r²SCAN+rVV10 predicts that C18H13Cl2NO2 (space group P-1) has a C 2p orbital occupancy per atom of 2.7, a centre of gravity of the occupied C 2p states with respect to the top of the valence band of -4.74 eV, a H 1s orbital occupancy per atom of 0.7, a centre of gravity of the occupied H 1s states with respect to the top of the valence band of -5.30 eV, an O 2p orbital occupancy per atom of 4.5 and a centre of gravity of the occupied O 2p states with respect to the top of the valence band of -3.99 eV. r²SCAN+U predicts that trigonal FeCaTeO₆ (space group P3̄1c, #163) has a Fe 3d orbital occupancy per atom of 5.6, a centre of gravity of the occupied Fe 3d states with respect to the top of the valence band of -5.88 eV, a Te 5s orbital occupancy per atom of 0.7, a centre of gravity of the occupied Te 5s states with respect to the top of the valence band of -9.61 eV, a Te 5p orbital occupancy per atom of 1.2 and a centre of gravity of the occupied Te 5p states with respect to the top of the valence band of -5.58 eV. r²SCAN+U gives monoclinic Na₃FeAsO₇B (space group P2₁/m, #11) an As 4p orbital occupancy per atom of 1.2, a centre of gravity of the occupied As 4p states with respect to the top of the valence band of -5.61 eV, an O 2p orbital occupancy per atom of 5.1 and a centre of gravity of the occupied O 2p states with respect to the top of the valence band of -2.99 eV. DFT-r2SCAN gives CrCo2GaC (space group P4/mmm) a Ga 4p orbital occupancy per atom of 2.4, a gallium 4p band centre (filled states only, Fermi level at zero) of -3.89 eV, a C 2p orbital occupancy per atom of 3.4 and a carbon 2p band centre (filled states only, Fermi level at zero) of -5.66 eV. r²SCAN+rVV10 gives monoclinic Mo₆AgTe₆ (space group C2/m, #12) a Te 5p orbital occupancy per atom of 4.3 and a tellurium 5p band centre (filled states only, Fermi level at zero) of -2.89 eV. DFT-r2SCAN gives tetragonal Cu₃Pd₁₂Mn (space group P4/mmm, #123) a Mn 3d orbital occupancy per atom of 5.4, a manganese 3d band centre (filled states only, Fermi level at zero) of -2.91 eV, a Pd 4d orbital occupancy per atom of 9.3, a palladium 4d band centre (filled states only, Fermi level at zero) of -2.68 eV, a Cu 3d orbital occupancy per atom of 9.8 and a copper 3d band centre (filled states only, Fermi level at zero) of -2.06 eV. DFT-r2SCAN predicts that orthorhombic Co₃U₂Si₅ (space group Ibam, #72) has a U 6d orbital occupancy per atom of 3.1, a uranium 6d band centre (filled states only, Fermi level at zero) of -3.59 eV, a U 5f orbital occupancy per atom of 2.9, a uranium 5f band centre (filled states only, Fermi level at zero) of -0.86 eV, a Co 3d orbital occupancy per atom of 8.0 and a cobalt 3d band centre (filled states only, Fermi level at zero) of -2.12 eV. r²SCAN+rVV10 gives monoclinic InCsP (space group C2/m, #12) a Cs 5p orbital occupancy per atom of 5.9, a centre of gravity of the occupied Cs 5p states with respect to the top of the valence band of -9.77 eV, an In 5s orbital occupancy per atom of 1.1, a centre of gravity of the occupied In 5s states with respect to the top of the valence band of -5.60 eV, an In 5p orbital occupancy per atom of 1.9 and a P 3p orbital occupancy per atom of 4.1. r²SCAN+rVV10 predicts that SBr3Cl (space group Pmn21) has a S 3p orbital occupancy per atom of 3.6, a Br 4p orbital occupancy per atom of 5.1, a centre of gravity of the occupied Br 4p states with respect to the top of the valence band of -1.88 eV, a Cl 3p orbital occupancy per atom of 5.0 and a centre of gravity of the occupied Cl 3p states with respect to the top of the valence band of -3.29 eV. DFT-r2SCAN gives orthorhombic Au₁₀LaBa (space group Pmmm, #47) a Ba 5p orbital occupancy per atom of 6.0, a barium 5p band centre (filled states only, Fermi level at zero) of -13.87 eV, a La 5d orbital occupancy per atom of 2.0, a lanthanum 5d band centre (filled states only, Fermi level at zero) of -3.28 eV, a La 4f orbital occupancy per atom of 0.2 and a lanthanum 4f band centre (filled states only, Fermi level at zero) of -2.90 eV. DFT-r2SCAN gives ZrSnS2 (space group P63/mmc) a Zr 4d orbital occupancy per atom of 2.9, a Sn 5s orbital occupancy per atom of 1.8, a tin 5s band centre (filled states only, Fermi level at zero) of -6.44 eV, a Sn 5p orbital occupancy per atom of 2.0, a S 3p orbital occupancy per atom of 4.6 and a sulfur 3p band centre (filled states only, Fermi level at zero) of -3.60 eV. r²SCAN+rVV10 predicts that triclinic C₁₂H₈CuN₄O₂ (space group P1̄, #2) has a Cu 3d orbital occupancy per atom of 9.3, a centre of gravity of the occupied Cu 3d states with respect to the top of the valence band of -2.23 eV, a C 2p orbital occupancy per atom of 2.5, a centre of gravity of the occupied C 2p states with respect to the top of the valence band of -5.42 eV, an O 2p orbital occupancy per atom of 4.6 and a centre of gravity of the occupied O 2p states with respect to the top of the valence band of -4.70 eV. DFT-r2SCAN gives orthorhombic W₃V₂Ta₃ (space group Immm, #71) a Ta 5d orbital occupancy per atom of 4.0, a tantalum 5d band centre (filled states only, Fermi level at zero) of -2.17 eV, a V 3d orbital occupancy per atom of 3.9, a vanadium 3d band centre (filled states only, Fermi level at zero) of -1.40 eV, a W 5d orbital occupancy per atom of 5.1 and a tungsten 5d band centre (filled states only, Fermi level at zero) of -2.10 eV. r²SCAN+rVV10 predicts that trigonal ThTlRbCl₆ (space group P3̄1c, #163) has a Th 5f orbital occupancy per atom of 0.6, a centre of gravity of the occupied Th 5f states with respect to the top of the valence band of -1.31 eV, a Cl 3p orbital occupancy per atom of 5.5 and a centre of gravity of the occupied Cl 3p states with respect to the top of the valence band of -1.57 eV. r²SCAN+rVV10 gives orthorhombic ZrAg₂Cs₂Se₄ (space group C222, #21) a Cs 5p orbital occupancy per atom of 6.0, a centre of gravity of the occupied Cs 5p states with respect to the top of the valence band of -8.29 eV, an Ag 4d orbital occupancy per atom of 9.8, a centre of gravity of the occupied Ag 4d states with respect to the top of the valence band of -3.45 eV, a Zr 4d orbital occupancy per atom of 2.9 and a Se 4p orbital occupancy per atom of 4.8. DFT-r2SCAN predicts that tetragonal ZrSc₄N₄ (space group I4/m, #87) has a Sc 3d orbital occupancy per atom of 1.6, a scandium 3d band centre (filled states only, Fermi level at zero) of -3.26 eV, a Zr 4d orbital occupancy per atom of 2.5, a zirconium 4d band centre (filled states only, Fermi level at zero) of -2.95 eV, a N 2p orbital occupancy per atom of 4.2 and a nitrogen 2p band centre (filled states only, Fermi level at zero) of -4.19 eV. DFT-r2SCAN gives Zr4W2C3P3 (space group C2/c) a Zr 4d orbital occupancy per atom of 3.0, a W 5d orbital occupancy per atom of 4.8, a tungsten 5d band centre (filled states only, Fermi level at zero) of -3.78 eV, a C 2p orbital occupancy per atom of 3.3, a carbon 2p band centre (filled states only, Fermi level at zero) of -4.33 eV and a P 3p orbital occupancy per atom of 3.7. r²SCAN+rVV10 predicts that rhombohedral CdHgTeS (space group R3m, #160) has a Te 5p orbital occupancy per atom of 4.9, a tellurium 5p band centre (filled states only, Fermi level at zero) of -2.49 eV, a S 3p orbital occupancy per atom of 5.1 and a sulfur 3p band centre (filled states only, Fermi level at zero) of -3.28 eV. r²SCAN+rVV10 gives monoclinic BiAu₃Ba (space group C2/m, #12) a Ba 5p orbital occupancy per atom of 6.0, a barium 5p band centre (filled states only, Fermi level at zero) of -13.62 eV, an Au 5d orbital occupancy per atom of 9.8, a gold 5d band centre (filled states only, Fermi level at zero) of -4.22 eV, a Bi 6s orbital occupancy per atom of 1.9 and a bismuth 6s band centre (filled states only, Fermi level at zero) of -10.89 eV. r²SCAN+rVV10 predicts that tetragonal Pt₃MnBa₂Sb₄ (space group P4̄m2, #115) has a Sb 5s orbital occupancy per atom of 1.7, an antimony 5s band centre (filled states only, Fermi level at zero) of -9.72 eV, a Sb 5p orbital occupancy per atom of 3.8 and an antimony 5p band centre (filled states only, Fermi level at zero) of -3.45 eV. DFT-r2SCAN gives trigonal PtLiIO₆ (space group P3̄1c, #163) a Pt 5d orbital occupancy per atom of 7.6, a centre of gravity of the occupied Pt 5d states with respect to the top of the valence band of -3.62 eV, an I 5p orbital occupancy per atom of 1.5, a centre of gravity of the occupied I 5p states with respect to the top of the valence band of -6.91 eV, an O 2p orbital occupancy per atom of 4.9 and a centre of gravity of the occupied O 2p states with respect to the top of the valence band of -3.38 eV. DFT-r2SCAN gives Nb3GaN (space group Cmcm) a Nb 4d orbital occupancy per atom of 4.0, a niobium 4d band centre (filled states only, Fermi level at zero) of -2.72 eV, a Ga 4s orbital occupancy per atom of 1.0, a gallium 4s band centre (filled states only, Fermi level at zero) of -7.41 eV, a Ga 4p orbital occupancy per atom of 2.3 and a gallium 4p band centre (filled states only, Fermi level at zero) of -2.94 eV. DFT-r2SCAN gives BaCuIn3 (space group I4mm) an In 5p orbital occupancy per atom of 2.3 and an indium 5p band centre (filled states only, Fermi level at zero) of -2.46 eV. DFT-r2SCAN predicts that Nb12ZnGa3 (space group Pmmm) has a Ga 4p orbital occupancy per atom of 2.3 and a gallium 4p band centre (filled states only, Fermi level at zero) of -2.74 eV.